{"formula": "Nb3Ge2Sn", "sg": "P3m1", "xc": "LDA", "density of electronic states g(E) within roughly 0.4 eV on either side of the Fermi level [states/eV per atom]": 0.865}